DFT results

| Crystal | Symmetry | Case | Functional | Volume [Å³ per atom] |
|---|---|---|---|---|
| tetragonal Sr5Bi2OTe | P4/mmm | at p = 3 GPa | PET-OMat-S (machine-learned potential) | 31.7 |